TaNb₂Sb in P4₂/mmc by r2SCAN → CIELAB lightness L* 80, colour parameter a* -2, CIE b* -1, C* (CIELAB color) 2
Rb₅GaAs₂ in R3̄m by r²SCAN+rVV10 → Fermi-level DOS projected onto Ga 4s orbitals (per eV per Ga atom) 0.031, Fermi-level DOS projected onto Ga 4p orbitals (per eV per Ga atom) 0.19, Fermi-level DOS projected onto As 4s orbitals (per eV per As atom) 0.041, Fermi-level DOS projected onto As 4p orbitals (per eV per As atom) 0.072
ZrIr3B4 in P63/m by r2SCAN → ratio of absorption cross-section to particle volume for a small sphere suspended in water at wavelengths of 400 to 700 nm 8.2 μm²/μm³, ratio of absorption cross-section to particle volume for a small sphere suspended in water at wavelengths of 700 to 1350 nm 3.9 μm²/μm³
Ni₂RhPt in I4̄m2 by r2SCAN → unscreened free-electron (Drude) plasma energy 4.89 eV, unscreened plasma energy (minimum over polarisation directions) 4.17 eV, −Re(ε)/Im(ε) at a wavelength of 633 nm 0.64, solar energy absorption of an opaque layer 28 %, visible transmittance T_vis at a film thickness of 10 nm 15 %, width of the hyperbolic region 0.00 eV